At the GW (G₀W₀@PBE) level, LiBeP (space group P4/nmm, tetragonal) (+1.5% uniaxial strain along [001]) shows a theoretical lowest direct bandgap of 2.421 eV.
At the PBEsol level, delafossite YCuO2 (space group R-3m, rhombohedral) (+2% biaxial strain in the (11-20) plane) shows an average volume per atom of 15.4 Å³/atom.
According to EAM (force field), L10 NiPd has a Hill shear modulus of 49.42 GPa, a VRH Young's modulus of 134.0 GPa, a single-crystal elastic constant C11 of 227.1 GPa, a single-crystal elastic constant C12 of 94.84 GPa, a single-crystal elastic constant C13 of 140.8 GPa and a single-crystal elastic constant C33 of 188.4 GPa.
At the r2SCAN+D3(BJ) level, Pt3TeSe5 (space group R3, rhombohedral) shows an average volume per atom of 21.5 Å³/atom.
At the SevenNet-l3i5 (machine-learned potential) level, Ti4CoAg (space group P4/mmm) shows a Hill shear modulus of 34.30 GPa, a VRH Young's modulus of 95.15 GPa, a single-crystal elastic constant C11 of 199.8 GPa, a single-crystal elastic constant C12 of 124.4 GPa, a single-crystal elastic constant C13 of 128.5 GPa and a single-crystal elastic constant C33 of 138.9 GPa.
According to HISS, AgHfVO5 (space group C2/c) has a theoretical lowest direct bandgap of 4.441 eV.
At the PBEsol level, CsRbThBaS4 (space group P2/m, monoclinic) (on the lattice of CsRbThPbS4) (remark: without LO-TO splitting) shows an ω_max(Γ) of 290 cm-1.
According to HSE06, YPd2P2 (space group P4/mmm, tetragonal) has an average DOS within approximately ±0.2 eV of the Fermi level of 0.341 states/eV per atom.
According to LDA, Sn2Ge3C (space group P3m1) has an average DOS within approximately ±0.2 eV of the Fermi level of 0.137 states/eV per atom.
At the HSE06 level, CaSe2 (space group C2/m, monoclinic) shows a theoretical lowest direct bandgap of 0.993 eV.
At the PBEsol level, Cu2GeS3 (space group Imm2, orthorhombic) shows an average DOS within approximately ±0.4 eV of the Fermi level of 0.142 states/eV per atom.
At the r2SCAN level, Rh3CuIn4 (space group P4/mmm) shows an average volume per atom of 16.5 Å³/atom.